Computed values

Within DFT (r2SCAN), NbNi2Zn2 (Cmmm) is found to have a distance between the nearest nickel and zinc atoms of 2.48 Å and a distance between the nearest niobium and nickel atoms of 2.68 Å.
Within DFT (r2SCAN), orthorhombic Pd8In2Sn (Immm) is found to have a distance between the nearest palladium and indium atoms of 2.71 Å, a distance between the nearest palladium and tin atoms of 2.75 Å and a nearest-neighbour Pd–Pd distance of 2.77 Å.